formula, symmetry, system, observed, theory, result
FeNbTi, Imma, -, -, DFT-r2SCAN, crystallographic density D_x 7.122 g/cm^3; average nearest-neighbor distance ⟨d_NN⟩ 2.528 Å; cell length a 5.196 Å; lattice parameter b 5.483 Å; c 6.436 Å; average of the 16 shortest interatomic distances from the Ti site 3.019 Å
Zr2Pt2SnSi, R3m, -, -, DFT-r2SCAN, crystallographic density D_x 9.793 g/cm^3; average nearest-neighbor distance ⟨d_NN⟩ 2.640 Å; cell length a 4.414 Å; c 21.68 Å; average of the 4 shortest interatomic distances from the Sn site 2.745 Å
HfNI (hafnium nitride iodide), P4/nmm, -, -, r2SCAN+D3(BJ), crystallographic density D_x 8.126 g/cm^3; average nearest-neighbor distance ⟨d_NN⟩ 2.516 Å; cell length a 3.762 Å; c 9.224 Å; average of the 4 shortest interatomic distances from the Hf site 2.111 Å
Ag2CaP, Cm, -, -, DFT-PBEsol, crystallographic density D_x 5.526 g/cm^3; average nearest-neighbor distance ⟨d_NN⟩ 2.523 Å; cell length a 9.548 Å; lattice parameter b 4.289 Å; c 4.442 Å; cell angle beta (conventional cell) 108.6 degrees
HfSSe, P63mc, -, -, r2SCAN+D3(BJ), crystallographic density D_x 6.668 g/cm^3; average nearest-neighbor distance ⟨d_NN⟩ 2.583 Å; cell length a 3.690 Å; c 12.23 Å; average of the 6 shortest interatomic distances from the Hf site 2.604 Å
VRb2Br4I2, C2/m, -, -, DFT-PBEsol, crystallographic density D_x 4.430 g/cm^3; average nearest-neighbor distance ⟨d_NN⟩ 2.792 Å; cell length a 12.99 Å; lattice parameter b 7.496 Å; c 7.498 Å; cell angle beta (conventional cell) 125.2 degrees
AlNaTe2, P-4m2, -, -, DFT-HSE06, crystallographic density D_x 3.707 g/cm^3; average nearest-neighbor distance ⟨d_NN⟩ 2.745 Å; cell length a 4.280 Å; c 7.463 Å; average of the 4 shortest interatomic distances from the Al site 2.640 Å
Cu4RhCa, F-43m, -, -, DFT-r2SCAN, crystallographic density D_x 7.808 g/cm^3; average nearest-neighbor distance ⟨d_NN⟩ 2.593 Å; cell length a 6.965 Å; average of the 16 shortest interatomic distances from the Rh site 2.918 Å
Ca3AlAsO3, P63/mmc, -, -, DFT-r2SCAN, crystallographic density D_x 2.857 g/cm^3; average nearest-neighbor distance ⟨d_NN⟩ 2.113 Å; cell length a 5.543 Å; c 11.80 Å; average of the 3 shortest interatomic distances from the Al site 1.664 Å
TiHfN2O, I4mm, -, -, DFT-r2SCAN, crystallographic density D_x 5.726 g/cm^3; average nearest-neighbor distance ⟨d_NN⟩ 1.926 Å; cell length a 3.883 Å; c 10.40 Å; average of the 5 shortest interatomic distances from the Ti site 1.996 Å
In2Pt3Sr, P6/mmm, -, -, DFT-r2SCAN, crystallographic density D_x 11.94 g/cm^3; average nearest-neighbor distance ⟨d_NN⟩ 2.829 Å; cell length a 5.812 Å; c 4.290 Å; average of the 6 shortest interatomic distances from the In site 2.723 Å
CdAu2I4, I-42m, -, -, DFT-HSE06, crystallographic density D_x 6.315 g/cm^3; average nearest-neighbor distance ⟨d_NN⟩ 2.810 Å; cell length a 6.511 Å; c 12.58 Å; average of the 4 shortest interatomic distances from the Au site 2.808 Å
ordered Sr0.5Ca0.5F2, P4/nmm, 2 + 2 superlattice, -, DFT-r2SCAN, crystallographic density D_x 3.814 g/cm^3; average nearest-neighbor distance ⟨d_NN⟩ 2.420 Å; cell length a 3.963 Å; c 11.29 Å; mean nearest-neighbour (NN) distance of calcium for a coordination number of 8 2.392 Å; mean nearest-neighbour (NN) distance of strontium for a coordination number of 8 2.475 Å
LuSbO4, P2/c, -, -, DFT-PBEsol, crystallographic density D_x 8.103 g/cm^3; average nearest-neighbor distance ⟨d_NN⟩ 2.006 Å; cell length a 5.037 Å; lattice parameter b 5.590 Å; c 5.276 Å; cell angle beta (conventional cell) 95.56 degrees
PtB (platinum monoboride), P4/nmm, -, PtB (P63/mmc): density 17.253 g/cm³ (X-ray), DFT-r2SCAN, crystallographic density D_x 14.74 g/cm^3; average nearest-neighbor distance ⟨d_NN⟩ 2.125 Å; cell length a 3.010 Å; c 5.119 Å; average of the 4 shortest interatomic distances from the Pt site 2.125 Å
Ga2ZnHf, P4/mmm, -, -, DFT-r2SCAN, crystallographic density D_x 9.841 g/cm^3; average nearest-neighbor distance ⟨d_NN⟩ 2.830 Å; cell length a 4.040 Å; c 3.963 Å; average of the 12 shortest interatomic distances from the Hf site 2.839 Å